Compound	Space group	Case	Method	Remark	Result	observed
Ti2ZrHfO8	C222, #21	+2% equibiaxial strain in (100), other strain components zero	r2SCAN	-	mean nearest-neighbour distance 2.010 Å; distance from zirconium to the closest atom in its first coordination shell 2.062 Å; d_max from Zr to its first coordination shell 2.183 Å	-
Bi8CdNi	C222, #21	-	r2SCAN	-	N(E) within ~0.2 eV of EF 0.513 states/eV per atom	-
NbTaSc2N4	P3m1, #156	ε_biax = +1.2% in the (11-20) plane	PET-OMat-S (machine-learned potential)	-	volume 11 A^3/atom	-
In2Zn12Ni7Tm9	Fm-3m, #225	-	PBE	-	heat of formation -0.3 eV per atom	-
LaKO2	R-3m, #166	+3.6% equibiaxial strain in (10-10), other strain components zero	LDA	doubtful	directionally averaged hole effective mass (harmonic mean) 1.855 mₑ	-
ordered Sc0.5Ga0.5N	P3m1, #156	lattice fixed to that of InGaN2	LDA	-	compression modulus 141 GPa	-
wurtzite SiC	-	+2.4% equibiaxial strain in (10-10), other strain components zero	GFN1-xTB (tight binding)	-	electron effective mass m* 0.57 mₑ	unstrained SiC (phase not stated): electron mass 0.6 m_e
AlCuC2O6	R-3, #148	ε_biax = +1.5% in the (0001) plane	HSE03	-	calculated energy band gap 3.2 eV	-